{"formula": "CuO", "sg": "C2/c", "xc": "HSE06", "formation enthalpy [eV atom⁻¹]": -0.66, "experiment": "CuO (monoclinic, C2/c): formation enthalpy = -157.3 kJ/mol"}
{"formula": "Cu3PdO4", "sg": "Cmmm", "xc": "r2SCAN+U+rVV10", "formation enthalpy [eV atom⁻¹]": -0.78}
{"formula": "TiGe5", "sg": "C2/m", "xc": "r2SCAN", "formation enthalpy [eV atom⁻¹]": -0.14}
{"formula": "Zr2CO6", "sg": "P-1", "xc": "r2SCAN+rVV10", "formation enthalpy [eV atom⁻¹]": -2.95}
{"formula": "NbAsO4", "sg": "P2_1/c", "case": "spin-unpolarized", "xc": "r2SCAN+rVV10", "formation enthalpy [eV atom⁻¹]": -2.23}
{"formula": "Ti2VN3", "sg": "Immm", "xc": "r2SCAN", "formation enthalpy [eV atom⁻¹]": -1.73}
{"formula": "W2RhZn", "sg": "P4/nmm", "xc": "r2SCAN", "formation enthalpy [eV atom⁻¹]": -0.19}
{"formula": "Zn2SnSiN4", "sg": "I-4", "xc": "r2SCAN+rVV10", "formation enthalpy [eV atom⁻¹]": -0.56}
{"formula": "Cu2CTe3", "sg": "P1", "xc": "r2SCAN+rVV10", "formation enthalpy [eV atom⁻¹]": -0.01}
{"formula": "Ta3In", "sg": "Pm-3n", "xc": "r2SCAN", "formation enthalpy [eV atom⁻¹]": 0.07}
{"formula": "Sr3CaH6F2", "sg": "F-43m", "xc": "r2SCAN", "formation enthalpy [eV atom⁻¹]": -1.53}
{"formula": "ZrMn3Sb8", "sg": "R-3", "xc": "r2SCAN", "formation enthalpy [eV atom⁻¹]": -0.09}
{"formula": "Ti2NiGe2", "sg": "Immm", "xc": "r2SCAN", "formation enthalpy [eV atom⁻¹]": -0.56}
{"formula": "Sc4Se5", "sg": "C2/m", "xc": "r2SCAN+rVV10", "formation enthalpy [eV atom⁻¹]": -1.97}
{"formula": "CoGa2O5", "sg": "P-1", "xc": "r2SCAN+U", "formation enthalpy [eV atom⁻¹]": -1.68}
{"formula": "Be26Si3P16", "sg": "C222", "xc": "r2SCAN", "formation enthalpy [eV atom⁻¹]": -0.24}
{"formula": "Ba2SnO3", "sg": "P2_1/c", "xc": "r2SCAN", "formation enthalpy [eV atom⁻¹]": -2.40}
{"formula": "Sr3SnOSe4", "sg": "Pmc2_1", "xc": "r2SCAN", "formation enthalpy [eV atom⁻¹]": -1.95}
{"formula": "ScGaHfO5", "sg": "C2/c", "xc": "r2SCAN", "formation enthalpy [eV atom⁻¹]": -3.17}
{"formula": "CaSi2Sb", "sg": "P-1", "case": "spin-unpolarized", "xc": "r2SCAN", "formation enthalpy [eV atom⁻¹]": -0.48}
{"formula": "rutile VO2", "sg": "P42/mnm", "xc": "r2SCAN+U", "formation enthalpy [eV atom⁻¹]": -2.46, "experiment": "formation enthalpy = -713 kJ/mol (tetragonal)"}
{"formula": "Y2MoO5(O2)", "sg": "P21", "xc": "r2SCAN+rVV10", "formation enthalpy [eV atom⁻¹]": -2.84}
{"formula": "BaAuInO4", "sg": "C2/m", "xc": "r2SCAN", "formation enthalpy [eV atom⁻¹]": -1.62}
{"formula": "CaV4CoInSi", "sg": "I4/mmm", "xc": "r2SCAN", "formation enthalpy [eV atom⁻¹]": -0.23}
{"formula": "SrSnGeO5", "sg": "C2/c", "xc": "r2SCAN", "formation enthalpy [eV atom⁻¹]": -2.30}
{"formula": "LaVAl2", "sg": "Cmcm", "xc": "r2SCAN", "formation enthalpy [eV atom⁻¹]": -0.24}
{"formula": "Sc2TiSi", "sg": "P42/n", "xc": "r2SCAN", "formation enthalpy [eV atom⁻¹]": -0.42}
{"formula": "CaLa2Fe3Ru3Si6", "sg": "I-4m2", "xc": "r2SCAN", "formation enthalpy [eV atom⁻¹]": -0.64}
{"formula": "SrCo5P3", "sg": "Cmcm", "xc": "r2SCAN", "formation enthalpy [eV atom⁻¹]": -0.60}
{"formula": "TaSi", "sg": "C2/m", "xc": "r2SCAN", "formation enthalpy [eV atom⁻¹]": -0.39}
{"formula": "ZnHfN", "sg": "P1", "xc": "r2SCAN", "formation enthalpy [eV atom⁻¹]": -1.23}
{"formula": "MgNiFe2O6", "sg": "P-3m1", "xc": "r2SCAN+U", "formation enthalpy [eV atom⁻¹]": -1.58}